Task: estimate the r2SCAN result for Ga interstitial in amorphous SiBCN with an H content of 8% (charge +3, mean over cells' lowest sites) (remark: the glass is a bond-switching model; the guest binds to a flaw of the glass in some cells).
Answer: Bader charge of Ga 1.29 e and net spin moment 0 μB

Task: estimate the HSE06 result for F_O in amorphous In-Ga-Zn-O (In:Ga:Zn = 5:1:3) (at an O site originally bonded to Zn at 1.91 Å, Zn at 1.98 Å, In at 2.16 Å, In at 2.23 Å) (remark: a learned potential made the glass; not checked against measurements; one site in one model).
Answer: reaction energy of filling the O vacancy (negative if favourable) (from ½F2, charge 0 when empty and +1 when filled, Fermi level at the conduction band minimum) -4.41 eV and reaction energy of filling the O vacancy (negative if favourable) (from ½F2, charge +2 when empty and +1 when filled, Fermi level at the conduction band minimum) -3.76 eV

Q: What does PBE0-D3(BJ)//ωB97X-D3(BJ) give for the gas-phase reaction between RhCl(PF3)2 and SiF2 yielding the insertion product Rh(SiClF2)(PF3)2 (remark: the same calculation in ωB97M-V missed its lab check on transition metals' reaction enthalpies; the bond is only partly broken in the product)?
A: The reaction enthalpy at 298 K is -226.3 kJ/mol.

Q: What does HSE06 ΔSCF on r²SCAN+rVV10 geometries give for a surface Ga atom (bonded to 5 O; 4.4 Å below the adsorbate-free surface's top heavy atom) beside reacted SiMe3Cl (split into C3H9Si (on O) and Cl (on In)) on amorphous InGaZnO4 surface at a coverage of 6.9 OH per nm² (coverage 0.86 per nm²) (remark: its lab check passed, but had no case like this; one small patch, and a learned potential made the glass; the surface is metastable, as it has a lower form; other products may be lower)?
A: The core-level Ga 2p3/2 binding-energy shift (relative to the substrate's own line) is 0.35 eV.

Task: estimate the r²SCAN+rVV10//rev-vdW-DF2 result for the reaction 1/2 [RhCl3]2(g) → Rh(s) + 3/2 Cl2(g) (remark: this method missed its lab check, putting depositions too far uphill).
Answer: electronic reaction energy 1.26 eV, reaction free energy with each gas at 1 bar (200 °C) 0.71 eV, reaction free energy with each gas at 1 bar (300 °C) 0.61 eV and reaction free energy with each gas at 1 bar (400 °C) 0.51 eV

Q: What does harmonic transition-state theory on RPBE//rev-vdW-DF2 give for the bimolecular surface reaction of Al(CH3)2 and MoBr4 adsorbates to Al(CH3)2Br and MoBr3 adsorbates on the (110) face of molybdenum (remark: only an estimate, as no saddle converged; a reactant or product has no intact minimum)?
A: The log10 of the forward rate constant in s⁻¹ (200 °C, per site at unit coverages) is 1.3, the log10 of the forward rate constant in s⁻¹ (300 °C, per site at unit coverages) is 3.1 and the log10 of the forward rate constant in s⁻¹ (400 °C, per site at unit coverages) is 4.4.

Q: What does one-shot HSE06 on r²SCAN+rVV10 orbitals and geometries give for a free-standing (112) film of 6 cation layers cut from tetragonal (P42/nmc) ZrO2 (indexed on a 3.6 × 3.6 × 5.2 Å cell, bare, held to its symmetry) (remark: this method missed its lab check; keeps its phase only while its symmetry is held; the k-mesh can miss a band edge)?
A: The ionisation energy (from the bulk band edge, mean of both faces) is 7.02 eV.

Task: estimate the HSE06-D3//r²SCAN+rVV10 result for hydroxylated monoclinic HfO2(-111) with 2.3 terminal OH, 2.3 bridging OH and 2.3 H2O per nm², with HfCl4 adsorbed (coverage 0.76 per nm², intact) (remark: not checked against measurements; a bond of the surface opens).
Answer: adsorption energy (negative if bound) -3.01 eV

Task: estimate the r²SCAN + SOC result for ScRhGe in Pnma (r2SCAN structure, axes b < a < c).
Answer: ballistic conductance per area (across the (001) plane) 0.241 ×10¹⁵ S/m², ballistic conductance per area (across the (100) plane) 0.226 ×10¹⁵ S/m², ballistic conductance per area (across the (010) plane) 0.319 ×10¹⁵ S/m², ballistic conductance per area (across the (110) plane) 0.298 ×10¹⁵ S/m², ballistic conductance per area (across the (101) plane) 0.253 ×10¹⁵ S/m² and ballistic conductance per area (across the (011) plane) 0.317 ×10¹⁵ S/m²

Q: What does DD-RSH-CAM give for Zn on the Y site (ZnY) in YAl3N4 in Cm (an ordered alloy) (remark: this method missed its lab check on levels)?
A: The zero phonon line (electron capture at charge 0) is 2.68 eV, the relaxation energy (electron capture at charge 0) is 0.80 eV, the mean phonon energy (electron capture at charge 0) is 67 meV, the lower bound on the Huang Rhys factor (electron capture at charge 0) is 12.1, the classical barrier to nonradiative capture (electron capture at charge 0) is 1.09 eV and the emission peak if radiative (electron capture at charge 0) is 1.88 eV.

Task: estimate the r²SCAN with a full core hole result for an O atom (neighbours Ga at 1.87 Å (which has 5 O), Ga at 1.89 Å (4 O), In at 2.12 Å (5 O)) in non-crystalline In–Ga–Zn oxide with [In]:[Ga]:[Zn] = 2:1:1 (defect-free, quenched sample 2, 1 eV broadening, energy scale calibrated to ZnO's measured peak) (remark: not checked against measurements; a learned potential made the glass).
Answer: peak cross-section of the O K-edge absorption (the only peak) 1.38 Mb

Q: What does transition-state theory on ωB97M-V//r²SCAN+rVV10 give for the reaction O-H* + BCl3 → O-BCl2* + HCl (first ligand exchange) on α-cristobalite SiO2(101) with 4.9 single Si-OH groups per nm² (1.63 nm² cell) (remark: r2SCAN+rVV10 missed its lab check on barriers; a lower path may exist; other bonds change too)?
A: The log10 of the rate of crossing the barrier in s⁻¹ (from the gas at 1 Torr, per free site, 100 °C) is 4.0, the log10 of the rate of crossing the barrier in s⁻¹ (from the gas at 1 Torr, per free site, 200 °C) is 3.2, the log10 of the rate of crossing the barrier in s⁻¹ (from the gas at 1 Torr, per free site, 300 °C) is 2.7 and the log10 of the rate of crossing the barrier in s⁻¹ (from the gas at 1 Torr, per free site, 400 °C) is 2.4.

Task: estimate the HSE06 on r²SCAN geometries result for a Ga atom (neighbours O at 1.80, 1.90, 1.96 and 2.24 Å; nearest metal Ga at 2.68 Å; 1.64 Å from the defect) with the most spin in its sphere at an O vacancy (charge +1; the missing O was bonded to 3 Ga; nearest metals Ga at 1.6 Å, Ga at 1.9 Å, Ga at 2.2 Å, In at 3.2 Å and Ga at 3.7 Å) in amorphous ternary oxide containing indium and gallium in a mole ratio of 1 to 2 (remark: not checked against measurements; a learned potential made the glass; this method's Ga and In couplings were 30 to 70% too small in two measured radicals; the isotropic part lacks core polarization; this form is never the stable one in HSE06).
Answer: isotropic ⁶⁹Ga hyperfine coupling 1526 MHz, principal ⁶⁹Ga hyperfine value (smallest in size) 1466 MHz, principal ⁶⁹Ga hyperfine value (middle in size) 1467 MHz and principal ⁶⁹Ga hyperfine value (largest in size) 1645 MHz

Task: estimate the transition-state theory on rev-vdW-DF2//r²SCAN+rVV10 result for W(CO)6 adsorbed on a-Al2O3 with a surface OH coverage of 7.2 per nm² (1.11 nm² cell, gas at 10 Pa) (remark: not checked against measurements; includes a surface proton's move; one patch of a glass that a learned potential made; the slab has a lower form).
Answer: log10 of the equilibrium fractional coverage by the intact molecule, ignoring reactions (250 °C) -8.4

Task: estimate the transition-state theory on optB88-vdW//r²SCAN+rVV10 result for the reaction C4H9S* → C4H8 + SH* at a full inhibitor layer of butanethiol (bound by BuSH + OH* → C4H9S* + H2O; 4.1 per nm²) on amorphous MoO3 slab with a surface OH density of 4.1 per nm², modeling the native oxide on molybdenum (1.46 nm² cell) (remark: r2SCAN+rVV10 missed its lab check on layers' densities and losses; its electronic state is in doubt; may be too low, as electrons probably enter the slab's coarsely sampled conduction band; one patch of a glass that a learned potential made; the loss may only thin the layer).
Answer: log10 of the net rate per site in s⁻¹, ignoring competing reactions (150 °C) -9.5, log10 of the net rate per site in s⁻¹, ignoring competing reactions (250 °C) -5.1, log10 of the net rate per site in s⁻¹, ignoring competing reactions (350 °C) -2.1 and log10 of the net rate per site in s⁻¹, ignoring competing reactions (450 °C) 0.1

Q: What does r2SCAN give for a regular In-O bond near the interface of amorphous Al2O3 on amorphous InGaZnO4 (2.0 Å into the amorphous InGaZnO4 from interface 1, total charge 0, reaction: among the atoms of In-O + HF, a step that breaks In-O, In-O, In-O, In-O, Zn-O, O-Al and O-H and forms In-O, In-O, In-F, In-O, O-Al, O-Al and O-H) (remark: one path at one site in one model; a more direct path may be much lower; not checked against measurements)?
A: The energy of the transition state relative to the neutral site alone and HF in the gas is -0.18 eV.